Simulation summary

With HSE06, we obtain for zinc replacing titanium (Zn_Ti) in ZrTiSe4 (P2/m, #10) (site fraction 1/4) a mean density of states in a window of roughly ±0.4 eV centred on EF of 0.306 states/eV per atom. With optB88-vdW, we obtain for a (101) film of ZrTiAg (about 10 Å thick) a calculated band gap of 0.0 eV. With PBEsol, we obtain for the (10-10) surface of RbKNaSb (P-3m1) (4.9 Å film) a γ_surf of 0.3 J/m2. With SevenNet-l3i5 (machine-learned potential), we obtain for MgZn2S2Te (Imm2, #44) a mean atomic volume of 24 Å3/atom. With PBEsol, we obtain for Cd2SPo (I-42d, #122) a mean atomic volume of 30 Å3/atom. With PBEsol, we obtain for Cu4Al (P213, #198) a mean density of states in a window of roughly ±0.4 eV centred on EF of 0.285 states/eV per atom. Calculations on indium replacing tin (In_Sn) in Ti5Ga2Sn (Fmmm, #69) (site fraction 1/4) with OFR2 yield a mean density of states in a window of roughly ±0.4 eV centred on EF of 1.242 states/eV per atom. With HSE06, we obtain for MgZnSSe (Pm, #6) a calculated band gap of 3.1 eV. Calculations on the neutral xenon interstitial (Xe_i) in NiAu2Sb6 (P-31m, #162) (27-atom simulation cell) with HSE06 yield a mean density of states in a window of roughly ±0.4 eV centred on EF of 0.358 states/eV per atom. With HSE06, we obtain for the (010) Pt2GeBi surface (Pbcm, #57) (7.3-Å-thick slab) a calculated band gap of 0.0 eV. With HSE06, we obtain for tin replacing lead (Sn_Pb) in Pb2AlNbO6 (Fm-3m, #225) (site fraction 1/8) a lattice parameter a of 7.848 Å, a doped-site bond distance d_avg, averaged over the 12 nearest neighbours of 2.797 Å and a per-atom volume change ΔV/V0 of 0.724 %. With B3LYP, we obtain for copper replacing tungsten (Cu_W) in scheelite strontium tungstate (I41/a, #88) (site fraction 1/8) a calculated largest energy gap near the Fermi level of 2.547 eV, a calculated E_LUMO − E_HOMO of 2.547 eV, a total spin moment per cell of 5 μB and a highest spin magnetic moment among all atomic sites of 0.915 μB. Calculations on SrAlSiH (P3m1) with PBEsol yield a mean atomic volume of 18 Å3/atom. Calculations on neutral antisite hafnium on the germanium sublattice (Hf_Ge) in HfGe3Si2N8 (R3m, #160) (28-atom simulation cell) with optB88-vdW yield a calculated largest energy gap near the Fermi level of 1.738 eV and a calculated E_LUMO − E_HOMO of 1.738 eV. Calculations on Bi substituting for Mo (site 2 of 2) in TiMo2S6 (Cm) (1 in 6) with r2SCAN+D3(BJ) yield a substitution energy of 4.5 eV. With HSE06, we obtain for Ti substituting for W in NbWMo2 (F-43m) (1 in 8) a substitution energy of -0.1 eV. Calculations on KNi2Te2 (Fmmm, #69) with MS1 yield a calculated band gap of 0.0 eV. Calculations on cadmium replacing copper (Cd_Cu) in wurtzite-derived beta-copper gallium oxide (site fraction 1/8) with PBEsol+U+D3 yield a calculated E_LUMO − E_HOMO of 0.000 eV. Calculations on Zr substituting for Ti in TiGaAl (I41/amd) (1 in 8) with HISS yield a mean density of states in a window of roughly ±0.4 eV centred on EF of 0.295 states/eV per atom. With r²SCAN, we obtain for mercury replacing zinc (Hg_Zn) in Mg2ZnO3 (P42/mmc, #131) (site fraction 1/8) a substitution energy of 3.0 eV. With PET-OMat-S (machine-learned potential), we obtain for indium replacing zinc (In_Zn) in stannite copper zinc germanium sulfide (I-42m, #121) (site fraction 1/5) a substitution energy of 1.0 eV. Calculations on the (100) Au4Ag3In2 surface (C2/m, #12) (8.8-Å-thick slab) with HSE06 yield a calculated band gap of 0.0 eV. With vdW-DF3-opt1, we obtain for gold replacing copper (Au_Cu) in Nb3Mo3CuAl (R3, #146) (site fraction 1/4) (remark: doubtful: it includes the strain energy of another functional's geometry) a substitution energy of -0.6 eV. Calculations on Pd5SnSi (P4/mmm, #123) with r²SCAN yield a mean density of states in a window of roughly ±0.4 eV centred on EF of 0.197 states/eV per atom.